Computed values

MS-B86bl run on CoRuAs (cobalt ruthenium arsenide) in F-43m, no. 216 finished: mean atomic volume = 14.1 Å³/atom
PET-OMAD-S (machine-learned potential) run on Cd2Si2SbPAs2 in C2 finished: mean atomic volume = 24.3 Å³/atom